beta-TeO2 [Pbca] | PBE+D3(BJ) | energy of formation: -1.1 eV/atom; vs experiment: formation enthalpy = -77.1 kcal/mol, or -1.11 eV/atom (tellurite)
GaInO₃ [R3c] | DFT (PBEsol) | energy of formation: -1.8 eV/atom
Cd₂HgS₂Se₃Zn₂ [Cm] | PW91 (remark: doubtful: it includes the strain energy of another functional's geometry) | energy of formation: -0.6 eV/atom
MgO₂Zn [P3m1] | r2SCAN meta-GGA (remark: doubtful: it includes the strain energy of another functional's geometry) | energy of formation: -2.3 eV/atom
AsFe₂I [P4mm] | rev-vdW-DF2 | energy of formation: 0.0 eV/atom
monoclinic BiO₄V | DFT (PBE) (remark: doubtful) | energy of formation: -1.7 eV/atom
CdCl2-type Br₂Cd, free-standing 2D crystal, 1-layer slab | MS2 (remark: doubtful: it includes the strain energy of another functional's geometry) | energy of formation: -1.0 eV/atom
AlIn₃P₂Sb₂ [Pmm2] | WC (remark: doubtful: it includes the strain energy of another functional's geometry) | energy of formation: -0.1 eV/atom
Sc2GeSiO7 [Cm] | optB86b-vdW (remark: doubtful: it includes the strain energy of another functional's geometry) | energy of formation: -3.0 eV/atom
Cd4HgTe2Se3 [Cm] | DFT (PBE) (remark: doubtful: it includes the strain energy of another functional's geometry) | energy of formation: -0.5 eV/atom
Cs₂FI [P4/mbm] | PBE+D4 (remark: doubtful: it includes the strain energy of another functional's geometry) | energy of formation: -2.2 eV/atom
Ga5AsSb4 [R3m] | PBE+D3 | energy of formation: -0.2 eV/atom